Computed values

hollandite KIr$_{4}$O$_{8}$ (No. 87), [001] axis strained uniaxially by -1% | vdW-DF2 (remark: doubtful: the average over energy may be far from the value at the Fermi level itself, and can even change the other way) | density of states within about 0.4 eV of the Fermi level 0.543 states/eV per atom